Calculations on the Ag_i (q = 0) defect in AgBO2 (C2/m) (32 atoms per supercell, pure elements as reference) with optB86b-vdW (remark: doubtful: it includes the strain energy of another functional's geometry) yield a formation enthalpy of 2.20 eV. With MACE-MPA-0 (machine-learned potential), we obtain for the Ge_Ti (q = 0) defect (site 1 of 3) in Ti3GeO8 (P2) (24 atoms per supercell, pure elements as reference) a formation enthalpy of 4.36 eV. With PET-OMat-S (machine-learned potential), we obtain for a neutral Ge vacancy in Cs2GeAs2 (Ibam) (30-atom cell, from the pure elements) a formation enthalpy of 3.14 eV. Calculations on the W_Mo (q = 0) defect (site 2 of 2) in Mo3WSe8 (Imm2) (24 atoms per supercell, pure elements as reference) with MACE-MPA-0 (machine-learned potential) (remark: doubtful: it includes the strain energy of another functional's geometry) yield a formation enthalpy of 0.38 eV. Calculations on the V_Sn (q = 0) defect (site 2 of 6) in Sn3Ge2 (Cm) (germanium-rich, 30 atoms/cell) with PET-MAD-S 1.6 (machine-learned potential) yield a formation enthalpy of 1.89 eV. Calculations on a neutral Pb-on-Ba antisite (site 1 of 2) in Ba3Ti2PbO9 (Amm2) (30-atom cell, from the pure elements) with DFT-HSE06 (remark: doubtful: it includes the strain energy of another functional's geometry) yield a formation enthalpy of 4.47 eV. Calculations on a neutral Co-on-Pt antisite (next to 6 Co, 2 Pt and 4 Ta) in TiTaCo4Pt2 (Pmm2) (32-atom cell, from the pure elements) with DFT-r2SCAN (remark: doubtful) yield a formation enthalpy of 0.74 eV. Calculations on the In_Sc (q = 0) defect in Al3InSc2N6 (P-3m1) (48 atoms per supercell, pure elements as reference) with DFT-r2SCAN yield a formation enthalpy of 4.91 eV. With DFT-PBEsol, we obtain for the V_Sr (q = 0) defect in SnIn2AgSr (I4mm) (25 atoms per supercell, pure elements as reference) a formation enthalpy of 2.83 eV. Calculations on the Vac_Nb (q = 0) defect in WVNb2 (P4/mmm) (32 atoms per supercell, pure elements as reference) with SevenNet-0 (machine-learned potential) (remark: not the ground state) yield a formation enthalpy of 3.25 eV. Calculations on the V_Hg (q = 0) defect (site 2 of 3) in Hg6S2Se3Te (P-4m2) (24 atoms per supercell, pure elements as reference) with AM05 (remark: doubtful: it includes the strain energy of another functional's geometry) yield a formation enthalpy of 0.98 eV. Calculations on a neutral Sc vacancy (6-fold site) in Sc2CoSi2 (C2/m) (30-atom cell, from the pure elements) with GAM (remark: doubtful: it includes the strain energy of another functional's geometry) yield a formation enthalpy of 4.04 eV. With DFT-PBEsol, we obtain for the W_Au (q = 0) defect in AuPt6W (P4/mmm) (32 atoms per supercell, pure elements as reference) a formation enthalpy of -0.33 eV. Calculations on the Cd_i (q = 0) defect in In2CdGeN4 (I-42m) (32 atoms per supercell, pure elements as reference) with DFT-HSE06 (remark: doubtful: it includes the strain energy of another functional's geometry) yield a formation enthalpy of 6.60 eV. With DFT-HSE06, we obtain for the V_Ti (q = 0) defect (14-fold site) in Ti5Ge3 (Fmmm) (titanium-rich, 32 atoms/cell) (remark: doubtful: it includes the strain energy of another functional's geometry) a formation enthalpy of 2.46 eV. Calculations on the V_S (q = 0) defect (site 6 of 6) in MoTaS3Se (P3m1) (36 atoms per supercell, pure elements as reference) with SG4 (remark: doubtful: it includes the strain energy of another functional's geometry) yield a formation enthalpy of 2.82 eV.